| Compound | Space group | System | Method | Remark | Formation energy E_f [eV] |
|---|---|---|---|---|---|
| In6AlSb7 | I-4m2 | neutral antimony-site vacancy (site 2 of 4), 28-atom cell, from the pure elements | r2SCAN+rVV10 | doubtful: it includes the strain energy of another functional's geometry | 2.4 |
| In2GaAl3N6 | R3 | neutral indium-site vacancy (site 1 of 2), 48-atom cell, from the pure elements | r²SCAN | - | 5.9 |
| CaYZn4 | Immm | neutral yttrium-site vacancy, 24-atom cell, from the pure elements | MACE-MPA-0 (machine-learned potential) | - | 2.6 |
| AlPSiS | - | neutral silicon on the aluminum site in a sheet, 48-atom cell, from the pure elements | WC | doubtful: it includes the strain energy of another functional's geometry | 2.4 |
| Mg3In2SnO8 | Cm | neutral magnesium-site vacancy (site 1 of 3), 28-atom cell, from the pure elements | HSE | - | 8.8 |
| Si4GeSn3 | P3m1 | neutral germanium on the silicon site (site 2 of 4), 32-atom cell, from the pure elements | GGA-PBEsol | - | -0.1 |
| Ti2TaW3N6 | Pmm2 | neutral nitrogen-site vacancy (next to 2 Ti and 4 W), 24-atom cell, from the pure elements | r²SCAN | - | 3.5 |
| Sc5In3N8 | Pmmm | neutral nitrogen-site vacancy (site 1 of 4), 32-atom cell, from the pure elements | MACE-MPA-0 (machine-learned potential) | - | 1.2 |
| BaMg6Zn4 | P-6m2 | neutral zinc-site vacancy (8-fold site), 33-atom cell, from the pure elements | PET-OMAD-S (machine-learned potential) | - | 0.9 |
| Ga4Al4PAs7 | R3 | neutral gallium-site vacancy (site 1 of 2), 32-atom cell, from the pure elements | HSE | doubtful: it includes the strain energy of another functional's geometry | 3.8 |
| Zr6FeAl2 | P-62m | neutral Al vacancy, 27-atom cell, from the pure elements | MS-B86bl | - | 2.6 |
| MgZr2Ti | P4/mmm | neutral native titanium interstitial, 36-atom cell, from the pure elements | r2SCAN+D3(BJ) | doubtful: it includes the strain energy of another functional's geometry | 1.9 |
| Li2CdGe | Fm-3m | neutral germanium-site vacancy, 32-atom cell, from the pure elements | PET-MAD-S 1.6 (machine-learned potential) | - | 0.8 |
| Rb2RhF6 | P-3m1 | neutral lithium in an interstitial position, 27-atom cell, from the pure elements | HSE | doubtful: it includes the strain energy of another functional's geometry | -3.8 |
| MgGaSnN3 | Cc | neutral Mg-on-Sn antisite, 36-atom cell, from the pure elements | r²SCAN | - | 1.8 |
| PdCuGaO4 | Imma | neutral copper-site vacancy, 28-atom cell, from the pure elements | LDA | doubtful: it includes the strain energy of another functional's geometry | 2.0 |
| YAuBi2 | C2/m | neutral gold-site vacancy, 32-atom cell, from the pure elements | PET-MAD-S 1.6 (machine-learned potential) | - | 0.2 |
| Sc6N5 | C2/m | neutral N vacancy (site 3 of 3), 33-atom cell, Sc-rich | HSE | doubtful: it includes the strain energy of another functional's geometry | 0.2 |
| Co2Al3Si | Fd-3m | neutral aluminum on the silicon site, 24-atom cell, from the pure elements | LDA | doubtful: it includes the strain energy of another functional's geometry | 0.2 |
| NbMo11Al4 | I-42m | neutral molybdenum-site vacancy (site 3 of 3), 32-atom cell, from the pure elements | PET-OMAD-S (machine-learned potential) | - | 3.4 |
| IrAl5 | I4/mcm | neutral native iridium interstitial, 48-atom cell, Al-rich | OFR2 | doubtful: it includes the strain energy of another functional's geometry | 1.5 |
| Rb2AsP2 | Fmmm | neutral arsenic-site vacancy, 30-atom cell, from the pure elements | r2SCAN+D4 | - | 1.7 |
| Ba3Zn2Sn2 | C2/m | neutral native tin interstitial, 28-atom cell, from the pure elements | r²SCAN | - | -0.3 |
| VMoPt4Si6 | Pm | neutral Si vacancy (site 1 of 6), 24-atom cell, from the pure elements | HSE | doubtful: it includes the strain energy of another functional's geometry | 3.2 |
| Mg3IrZn8 | Cm | neutral zinc-site vacancy (site 2 of 4), 36-atom cell, from the pure elements | r2SCAN-L | doubtful: it includes the strain energy of another functional's geometry | 0.5 |
| Sr2Ca6IrPd | Fm-3m | neutral Ir-on-Ca antisite, 40-atom cell, from the pure elements | r²SCAN | - | 0.4 |
| FePtCu2 | I-4m2 | neutral Pt-on-Cu antisite (site 1 of 2), 32-atom cell, from the pure elements | SevenNet-0 (machine-learned potential) | - | -0.3 |
| Ba2GaBi5 | I4mm | neutral gallium-site vacancy, 32-atom cell, from the pure elements | GGA-PBEsol | - | 0.2 |
| ZrNb4CrC6 | P2/m | neutral carbon-site vacancy (site 1 of 4), 24-atom cell, from the pure elements | PET-OMat-S (machine-learned potential) | not the ground state | 0.1 |
| Ag3SnSe3 | R-3 | neutral silver on the tin site, 28-atom cell, from the pure elements | r2SCAN+rVV10 | doubtful: it includes the strain energy of another functional's geometry | 0.8 |
| Ba2AlTaO6 | Fm-3m | neutral oxygen-site vacancy, 40-atom cell, from the pure elements | r²SCAN | - | 7.0 |
| Ag2SnAsSe4 | P1 | neutral selenium-site vacancy (next to 3 Ag, 1 As and 2 Sn), 32-atom cell, from the pure elements | GGA-PBEsol | - | 1.1 |